When a neutral Pd monovacancy in orthorhombic Pt2Pd4B (Fddd, No. 70) (simulation box of 28 atoms) is calculated with HSE, the density of states within about 0.4 eV of the Fermi level is 0.584 states/eV per atom.